HSE06 on r2SCAN+rVV10 geometries predicts that an Al_Zr + V_O complex at the (010)-plane 180° domain wall in Pca2₁ orthorhombic ZrO<sub>2</sub> (for a complex in the +1 charge state at (0, 0, 0) and (0.25, -0.25, -0.25) of the nonpolar parent cell, one per 54 Å² of wall, 3-fold oxygen site, tetragonal distortion unreversed, polar layers in registry) (remark: not checked against measurements; uncorrected for its images' field, which can attract the wall) has a magnitude of ΔE between the domains on either side of the wall of 0.107 eV.

r2SCAN on r2SCAN+rVV10 geometries predicts that a surface C atom (bonded to 3 H, and to C of the adsorbate; level with the adsorbate-free surface's top heavy atom) beside reacted CO (turned into C2H3O (with CH3 from the slab, on Si)) on amorphous SiO2 with 2.1 OSiMe3 and 2.1 OH per nm² (coverage 0.69 per nm²) (remark: one small patch, and a learned potential made the glass; the surface is metastable, as it has a lower form; other products may be lower) has a ground-state partial charge on C from Bader analysis of -0.09 e and a Q<sub>Bader</sub> of C (final state, incl. core-hole charge) of -1.16 e.

r²SCAN gives an In atom (bonded to 5 O; 2.97 Å from the defect) at interstitial H (charge -1; as a hydroxyl; nearest metals In at 2.7 Å, In at 2.8 Å, In at 2.8 Å, In at 3.0 Å and In at 3.0 Å) in amorphous In-Ga-Zn oxide (In:Ga:Zn = 10:1:1) (remark: not checked against measurements; a learned potential made the glass; metals trap two of the electrons, and in HSE06 such forms are almost never as stable as charge +1; includes a lasting rearrangement of the glass; without the cell's charged background, about 0.2 eV higher per unit of positive charge; with the core hole its sign may differ) an initial-state In 1s core-level binding energy shift relative to the In average in the defect-free film of 0.37 eV and an initial-state In 1s core-level shift (CLS) from the same atom's binding energy in the pristine structure of 0.16 eV.

r2SCAN+rVV10 gives non-polar orthorhombic (Pbcn) HfO2 with La on 6.25% of the cation sites, compensating vacancies on 1.56% of the O sites and uncompensated vacancies on 1.56% of the O sites (stress-free, one quasi-random Hf30La2O62 cell) an average Bader charge of La of 2.14 e, an average Bader charge of Hf of 2.69 e and an average Bader charge of O of -1.37 e.

rev-vdW-DF2 gives the reaction MoH2(NH3)Cp2* → MoH2Cp2* + NH3* on Mo/N-terminated β-Mo2N(001) (remark: this method puts whole depositions too far uphill; an adsorbate's ring lies on the surface, and has nearly left its metal; the program warned about an electronic state) a reaction energy E<sub>rxn</sub>, non-interacting separate adsorbates of -0.74 eV.

r2SCAN ΔSCF on HSE06 geometries gives an O atom (bonded to 3 Al at 1.78 to 1.84 Å; 2.4 Å from the defect's centre; 5.3 Å into the amorphous Al2O3 from the other interface) at an O vacancy (charge 0; 5.1 Å into the amorphous Al2O3 from the interface) in a stack of amorphous Al<sub>2</sub>O<sub>3</sub> film on amorphous InGaZnO<sub>4</sub> (remark: atoms' shifts narrowly missed their lab check; one small model of the interface) a ΔBE(O 1s) vs. the interior mean of defect-free amorphous Al<sub>2</sub>O<sub>3</sub> of 0.06 eV.

r2SCAN on r2SCAN+rVV10 geometries predicts that a C atom (in C4H11NSi; bonded to 3 H and C; 3.3 Å above the adsorbate-free surface's top heavy atom) of reacted SiH3(NEt2) (split into C4H11NSi (on O and Ru) and 2 × H (on Ru)) on Ru(0001) slab with an ordered (2×2) overlayer of O adatoms in threefold hcp positions (¼ monolayer) (at a coverage of 0.99/nm²) (remark: other products may be lower; the hole is probably overscreened in this small cell) has a Q<sub>Bader</sub> of C (final state, incl. core-hole charge) of -1.12 e and an adsorbate Bader electron gain in the core-hole state (overstates charge transfer) of 0.48.

PBEsol on HSE06 geometries predicts that the Ga<sub>Zr</sub>–Ta<sub>Zr</sub> complex in monoclinic zirconia (charge -1, spin 1/2, about C1 symmetry, nucleus: O with 3 Zr at 2.14 to 2.25 Å and 1 Ta at 2.22 Å, 2.22 Å from the atom with the most spin) has a ¹⁷O isotropic hyperfine coupling constant of 2.84 MHz, an anisotropic ¹⁷O hyperfine coupling constant b (A∥ = a + 2b) of -1.78 MHz, a C<sub>Q</sub>(¹⁷O) of -1.51 MHz and a net spin within the atom's Voronoi cell of 0.032 electrons.

r²SCAN gives an O atom (bonded to 2 In and 1 Ga; 3.59 Å from the defect) at interstitial H (charge -1; as a hydroxyl; nearest metals Ga at 2.3 Å, Ga at 2.5 Å, Ga at 2.6 Å, Zn at 2.6 Å and In at 2.6 Å) in amorphous In-Ga-Zn oxide (In:Ga:Zn = 2:1:2) (remark: such values missed their lab check; a learned potential made the glass; metals trap two of the electrons, and in HSE06 such forms are almost never as stable as charge +1; includes a lasting rearrangement of the glass) an electric quadrupole coupling constant C_Q of the O-17 nucleus of 6.01 MHz and an electric field gradient asymmetry parameter of 0.18.

RPBE on r2SCAN+rVV10 geometries gives a shorted capacitor of polar (Pca21) Hf0.5Zr0.5O2 (001) between Ta-ended TaN(111) electrodes (8 cation planes thick, ordered alloy, rock-salt TaN strained to fit the film, abrupt single-domain model, polarization counted from cubic fluorite, with 1/2 O removed and 1/2 N added for each outermost cation at its top interface) (remark: not checked against measurements; an electrode reconstructed) an energy of the up-polarized state relative to the down-polarized state of 0.78 J/m^2.

RPBE on rescaled rev-vdW-DF2 geometries gives substitutional Cu replacing one Ti atom at a depth of 2.2 Å beneath the TiN(100) surface (remark: the same calculation in rev-vdW-DF2 missed its lab check on pure metals) a substitution energy of Cu for Ti relative to bulk Cu and bulk Ti of 4.07 eV and an E<sub>segr</sub> from a like site at 4.2 Å depth to this site (negative if exothermic) of -0.36 eV.

r2SCAN+rVV10 gives the etch step F2(g) → F (on 1 O) + F (on 1 Ti) (F2 breaking its F-F bond) on bare anatase TiO<sub>2</sub>(101) slab (cell area 1.16 nm²) a scissile F–F bond length in the transition-state geometry of 1.45 Å.